Simulation summary

VNi<sub>2</sub>Pd in #123 | r²SCAN (remark: doubtful) | DOS near E<sub>F</sub> (about ±0.4 eV): 0.947 states/eV per atom | E<sub>mix</sub> (ref. VPd<sub>3</sub> and VNi<sub>3</sub>, both Pm-3m): 48.45 meV/atom
TaNi<sub>2</sub>Al<sub>3</sub> in #123 | GAM | cell volume per atom: 13 A^3/atom
RbCaSbI<sub>6</sub> in #149, (0001) biaxial strain, ε = -0.75% | HSE | theoretical lowest direct band-gap energy E<sub>dir</sub>: 3.300 eV | strain energy per atom: 0.328 meV/atom | half-trace of the in-plane stress tensor (compression negative): -0.140 GPa
Pb3MgSeTe3 in Amm2 | r²SCAN | directionally averaged hole effective mass (harmonic mean): 0.146 m_0
barium hexafluoroplumbate in #166 | r²SCAN+rVV10 | ΔH<sub>f</sub>: -3.0 eV per atom
aluminum thiophosphate in #23 | rev-vdW-DF2 | ΔH<sub>f</sub>: -0.7 eV per atom
Ba2HoSbO6 in Fm-3m, -4.5% biaxial strain in the (001) plane | HSE (remark: not the ground state) | largest on-site spin moment: 3.924 μ_B
InMnSn in #129 | DFT-LDA (remark: doubtful) | spin polarization P close to the Fermi level: -33.96 %
Pt<sub>3</sub>Pd<sub>3</sub>Ag<sub>3</sub>In<sub>2</sub>Ga in #35 | r²SCAN | DOS near E<sub>F</sub> (about ±0.4 eV): 0.282 states/eV per atom | VRH shear modulus G: 43.21 GPa | Hill-averaged Young's modulus: 118.2 GPa | highest Gamma-point phonon wavenumber of the calculated cell: 197.3 cm-1 | E<sub>mix</sub> (ref. PtPdAgGa and PtPdAgIn, both P4mm): 19.81 meV/atom | Poisson's ratio (Hill): 0.368
ZrNb<sub>2</sub>C<sub>2</sub> in #166 | GGA-PBEsol | product of resistivity and electron mean free path in the ab plane: 22.11 10⁻¹⁶ Ω m² | bulk resistivity × MFP, c direction: 26.54 10⁻¹⁶ Ω m² | Poisson's ratio (Hill): 0.265 | polycrystalline longitudinal sound velocity: 7.350 km/s | transverse acoustic velocity v<sub>T</sub> in polycrystalline form: 4.158 km/s | Θ<sub>D</sub> (elastic): 579.9 K
TiAuIn<sub>2</sub> in #123 | GGA-PBEsol | cell volume per atom: 19 A^3/atom
Ba<sub>2</sub>CuNiGe<sub>6</sub> in #38, at 4 GPa | HSE | theoretical band-gap energy: 0.0 eV
sodium cadmium phosphate in #82 | HSE | theoretical lowest direct band-gap energy E<sub>dir</sub>: 5.466 eV
AlAg2 in I4/mmm | r²SCAN | density ρ: 8.221 g cm⁻³ | average nearest-neighbour interatomic distance: 2.725 angstrom | ⟨d⟩ from the Ag site to its 14 NNs: 2.961 angstrom [experiment: AlAg2 (Mg type (hP2), P63/mmc): density = 8.12 g/cm³]
BeZn3S2Se2 in Cmm2, +0.5% biaxial strain in the (001) plane | GGA-PBEsol (remark: without LO-TO splitting) | ω<sub>max</sub>(Γ): 481 cm-1
α-tungsten diphosphide | r²SCAN | shortest bond length from P to its first coordination sphere: 2.190 angstrom | longest P bond length in the first coordination shell: 2.745 angstrom
barium pyroarsenate in #74 | HSE | theoretical lowest direct band-gap energy E<sub>dir</sub>: 2.377 eV
Sn3Si7 in Imm2 | GGA-PBEsol | DOS near E<sub>F</sub> (about ±0.2 eV): 0.109 states/eV per atom | VRH shear modulus G: 38.81 GPa | Hill-averaged Young's modulus: 98.82 GPa | Poisson's ratio (Hill): 0.273 | estimated Vickers hardness (empirical correlation): 5.860 GPa | polycrystalline longitudinal sound velocity: 5.680 km/s
Sr<sub>2</sub>GaNbO<sub>6</sub> in #225 | r²SCAN+D3(BJ)-ATM | frequency of the lowest Γ-point optical mode (negative values denote imaginary frequencies): -97.15 cm-1 | average high-frequency dielectric constant: 4.374 | n<sub>∞</sub> (orientational average): 2.091 | extraordinary minus ordinary refractive index: 0.000
rock salt quicklime | DD-RSH-CAM | theoretical band-gap energy: 7.0 eV [experiment: band gap = 6.9 eV (direct, optical)]
HfZnAl<sub>2</sub> in #139 | GGA-PBEsol | ΔH<sub>f</sub>: -0.2 eV per atom
Al4AsSb3 in P3m1 | DFT-LDA | VRH shear modulus G: 31.23 GPa | Hill-averaged Young's modulus: 79.81 GPa | C11: 105.4 GPa | C12: 40.81 GPa | C13: 30.58 GPa
ZrTiGe in I4/mmm | HSE | ΔH<sub>f</sub>: -0.8 eV per atom
Ir<sub>2</sub>CuAl in #99 | r²SCAN | ΔH<sub>f</sub>: -0.2 eV per atom